Calculations on RbC8 [Fddd] (-1.5% uniaxial strain along [010]) with r2SCAN meta-GGA yield a longest distance from Rb to its first shell of neighbours of 3.190 Å and a mean transverse strain of 0.196 %.

With DFT (PBE), we obtain for cesium rubidium lithium chloride (CsRbLi4Cl6) [C2/m, No. 12] (biaxially strained by +0.5% in the (001) plane) a longest distance from Rb to its first shell of neighbours of 4.458 Å and a strain normal to the (001) plane of -0.224 %.

With DFT (PBEsol), we obtain for rubidium tetrachlorocuprate (Rb2CuCl4) [Cmce, No. 64] a longest distance from Rb to its first shell of neighbours of 3.503 Å.

With DFT (PBE), we obtain for cesium rubidium chloride (Cs3RbCl4) [Cmmm, No. 65] (biaxially strained by +2% in the (001) plane) a longest distance from Rb to its first shell of neighbours of 3.587 Å and a strain normal to the (001) plane of -0.543 %.

Calculations on Cs3KRb2Cl3Br3 [Cmm2, No. 35] (biaxially strained by +3.6% in the (010) plane) with DFT (PBE) yield a longest distance from Rb to its first shell of neighbours of 4.490 Å and a strain normal to the (010) plane of -2.954 %.

Calculations on RbFePBr [Cc, No. 9] (+2% uniaxial strain parallel to [001]) with DFT (PBEsol) (remark: doubtful) yield a longest distance from Rb to its first shell of neighbours of 3.884 Å and a mean transverse strain of -0.745 %.